{"compound": "Hf", "space_group": "P63/mmc", "system": "cleavage on the (10-11) plane, cut between atomic planes 2.02 Å apart", "method": "RPBE on rescaled r²SCAN geometries", "remark": "not checked against measurements; may be of another magnetic state", "relaxed work of separation (both faces together, in the 1×1 cell) [J/m²]": 3.34, "rigid work of separation (both faces together, unrelaxed) [J/m²]": 3.46, "peak traction (in rigid separation, estimated at r2SCAN's peak opening) [GPa]": 15.5}